Formula & Space group & System & Method & Remark & Result \\
\hline
Li2UTe3 & C2/m & - & HSE & - & largest single-site spin moment (m_max) 2.029 μB \\
monoclinic MgAg₂MnO₄ & P2/m & -2.25% biaxial (001) strain at constant perpendicular cell length & GGA-PBEsol & - & largest single-site spin moment (m_max) 2.483 μB; E_strain 11.43 meV/atom; ⟨σ∥⟩ (tension positive) -7.385 GPa \\
Li2MnCl4 & I-42m & +2.4% biaxial strain in the (001) plane, other dimensions held & r²SCAN & - & largest single-site spin moment (m_max) 4.286 μB \\
monoclinic Cs₄IrS₄ & C2/m & -1.5% strain applied along the [100] axis & r2SCAN+D3(BJ) & not the ground state & largest single-site spin moment (m_max) 1.368 μB; E_strain 0.378 meV/atom; axial stress under uniaxial loading (tensile positive) -0.231 GPa \\
rhombohedral MnGe₃S₂Te₂ & R3̄m & - & r²SCAN & - & largest single-site spin moment (m_max) 4.443 μB \\
MnAl2TiO6 & R3 & +0.5% biaxial strain in the (0001) plane & GGA-PBEsol & not the ground state & largest single-site spin moment (m_max) 4.044 μB; E_strain 0.680 meV/atom; ⟨σ∥⟩ (tension positive) 2.286 GPa \\
cubic Na₂MnI₆ & Fm3̄m & - & MS1 & - & largest single-site spin moment (m_max) 3.318 μB \\
hexagonal U₃O₈ & P6̄2m & - & PBEsol+SOC & - & largest single-site spin moment (m_max) 0.527 μB; maximum absolute site-resolved orbital moment m_orb 0.850 μB \\